We ran r2SCAN on LaHS (P-6m2) and found that its volume per atom is 18.4 Å³/atom.
We ran HSE06 on AlLaN$_{2}$ (Pbca) and found that its net spin moment is 0.00 μB per atom.
We ran r2SCAN+rVV10 on Sn$_{2}$BaTlO$_{6}$ (Fm$\bar{3}$m) and found that its enthalpy of formation is -1.90 eV per atom.
We ran G0W0@r2SCAN on Ge$_{3}$As$_{2}$ (R$\bar{3}$m) and found that its τ$_{e}$ at 2 eV (G₀W₀) is 11.6 fs, its λ$_{IMFP}$ of electrons at an energy of 2 eV (G0W0) is 18.8 nm, its λ$_{IMFP}$ of electrons at an energy of 5 eV (G0W0) is 3.9 nm, its hot-hole lifetime at 2 eV (G0W0) is 13.1 fs and its G0W0 hole inelastic mean free path at 2 eV is 13.8 nm.
When PdMgO$_{3}$ (R3c) is calculated with r2SCAN+rVV10, the volume per atom is 10.2 Å³/atom.
We ran r2SCAN+D4 on C$_{8}$H$_{8}$BNF$_{2}$ (P2$_{1}$) and found that its G is 4 GPa and its Young's modulus (Y) is 11 GPa.
When the (0001) surface of NiPtS2Cl2 (R-3m) is calculated with r2SCAN+rVV10, the surface energy is 0.14 J m-2.
We ran r2SCAN on AuPt$_{2}$HfLi$_{2}$ (P4/mmm) and found that its bulk modulus B$_{0}$ is 124 GPa.
When rock-salt BaO (Fm$\bar{3}$m) (carriers: electrons) is calculated with a model fitted to full electron-phonon transport (PBEsol, on bands fitted to HSE06's), the maximum n-type power factor (direction-averaged, from a model fitted to full matrix elements) is 5.9 μW/(cm K²).
We ran r2SCAN on a (11$\bar{2}$0)-oriented AlYGe surface (P6$_{3}$/mmc) and found that its workfunction is 4.09 eV.
We ran Boltzmann equation in r2SCAN+rVV10 on V$_{3}$Cu$_{7}$Li$_{2}$Te$_{12}$ (Cmm2) (temperature: 300) and found that its r2SCAN BTE lattice thermal conductivity at room temperature, averaged over x, y and z is 1.03 W/m-K, its smallest principal value of the lattice thermal conductivity tensor at room temperature from the Boltzmann transport equation with r²SCAN is 0.66 W/m-K, its ratio of maximum to minimum directional lattice thermal conductivity at room temperature from the Boltzmann transport equation with the r2SCAN functional is 2.10 and its r2SCAN BTE mode-averaged phonon linewidth normalized by frequency at room temperature is 3.26 %.
When MgAs$_{4}$ (P4$_{1}$2$_{1}$2) is calculated with r2SCAN+rVV10, the bulk modulus B$_{0}$ is 52 GPa.